{"formula": "aqueous [Ni(C6H6O7)(H2O)3]", "case": "octahedral, triplet, ligand bound by 1 alcohol OH and 2 carboxyl O, protonated at carboxyl O and coordinated alcohol O; ligand, in any protonation state: citrate", "xc": "ωB97M-V/SMD//B3LYP-D4 with 12 explicit outer waters", "net IAO charge on the outer-sphere waters [e]": 0.16}
{"formula": "aqueous species Fe(C₂H₅NO₂)(OH)(H₂O)₄²⁺", "case": "octahedral, sextet, ligand bound by 1 carboxyl O, protonated at amine N; ligand, in any protonation state: glycinate", "xc": "ωB97M-V/SMD//B3LYP-D4 with 12 explicit outer waters", "net IAO charge on the outer-sphere waters [e]": 0.53}
{"formula": "[MnCl₄]²⁻ anion in water", "case": "tetrahedral, sextet", "xc": "ωB97M-V/SMD//B3LYP-D4 with 12 explicit outer waters", "net IAO charge on the outer-sphere waters [e]": -0.41}
{"formula": "[Zn(H₂PO₄)(H₂O)₅]+ in aqueous media", "case": "octahedral, singlet, ligand bound by 1 phosphoryl O, protonated at phosphoryl O ×2; ligand, in any protonation state: phosphate", "xc": "ωB97M-V/SMD//B3LYP-D4 with 12 explicit outer waters", "net IAO charge on the outer-sphere waters [e]": 0.31}
{"formula": "[CdF₂(OH)(H₂O)₃]− in water", "case": "octahedral, singlet", "xc": "ωB97M-V/SMD//B3LYP-D4 with 12 explicit outer waters", "net IAO charge on the outer-sphere waters [e]": -0.34}
{"formula": "[HfF(OH)₅]²⁻ anion in water", "case": "octahedral, singlet", "xc": "ωB97M-V/SMD//B3LYP-D4 with 12 explicit outer waters", "net IAO charge on the outer-sphere waters [e]": -0.76}
{"formula": "aqueous species Mo(NH₃)(OH)(H₂O)₄²⁺", "case": "octahedral, quartet", "xc": "ωB97M-V/SMD//B3LYP-D4 with 12 explicit outer waters", "net IAO charge on the outer-sphere waters [e]": 0.48}
{"formula": "[GaCl₂(H₂O)₄]+ in aqueous media", "case": "octahedral, singlet", "xc": "ωB97M-V/SMD//B3LYP-D4 with 12 explicit outer waters", "net IAO charge on the outer-sphere waters [e]": 0.58}
{"formula": "aqueous [In(CH5N)(H2O)5]³⁺", "case": "octahedral, singlet, ligand bound by 1 amine N; ligand, in any protonation state: methylamine", "xc": "ωB97M-V/SMD//B3LYP-D4 with 12 explicit outer waters", "net IAO charge on the outer-sphere waters [e]": 0.81}
{"formula": "aqueous-phase [Ca(C₆H₄O₂)(H₂O)₆]", "case": "capped octahedral, singlet, ligand bound by 1 phenolic O; ligand, in any protonation state: catecholate", "xc": "ωB97M-V/SMD//B3LYP-D4 with 12 explicit outer waters", "net IAO charge on the outer-sphere waters [e]": -0.02}
{"formula": "[Ge(C₂O₄)(OH)₄]²⁻ anion in water", "case": "octahedral, singlet, ligand bound by 2 carboxyl O; ligand, in any protonation state: oxalate", "xc": "ωB97M-V/SMD//B3LYP-D4 with 12 explicit outer waters", "net IAO charge on the outer-sphere waters [e]": -0.46}
{"formula": "aqueous [Ti(NO2)(OH)3(H2O)]", "case": "octahedral, singlet, ligand bound by 2 O; ligand, in any protonation state: nitrite", "xc": "ωB97M-V/SMD//B3LYP-D4 with 12 explicit outer waters", "net IAO charge on the outer-sphere waters [e]": 0.24}